Calculated properties

GeNi3Te2, 2D slab, parallel-stacked bilayer, Te on top of Ge by HSE06+D3(BJ) -> WF 4.48 eV